Calculated properties

α-cristobalite SiO2(101) with 4.9 single silanols per nm², reaction O-SiH(NMe2)2* + Me2NNH2 → O-SiH(NMe2)(NHNMe2)* + HNMe2 (co-reactant's ligand exchange; following O-H* + SiH(NMe2)3 → O-SiH(NMe2)2* + HNMe2; the grafted Si is bonded to one O of the surface), 1.63 nm² cell
functional: HSE06-D3(BJ)//r2SCAN+rVV10
computed gap of the thin slab with its surface states (before the step): 5.27 eV
highest occupied level of the slab (before the step, relative to vacuum): -6.13 eV
lowest unoccupied level of the slab (before the step, relative to vacuum): -0.86 eV
computed gap of the thin slab with its surface states (after the step, with any gaseous product gone): 5.52 eV
highest occupied level of the slab (after the step, with any gaseous product gone, relative to vacuum): -6.42 eV
lowest unoccupied level of the slab (after the step, with any gaseous product gone, relative to vacuum): -0.90 eV